When a Ga atom (bonded to 4 O; 3.40 Å from the defect) at interstitial H (charge -1; as H on metal; nearest metals Ga at 1.7 Å, Zn at 1.7 Å, Ga at 3.0 Å, In at 3.3 Å and Ga at 3.4 Å) in InGaZnO4 with an amorphous structure is calculated with HSE06 on r²SCAN geometries (remark: such values missed their lab check; a learned potential made the glass; the structure isn't a minimum in HSE06; usually not the lowest form at this charge; the sign means little, as η is near 1), the nuclear quadrupole coupling constant C_Q of ⁷¹Ga is 17.7 MHz.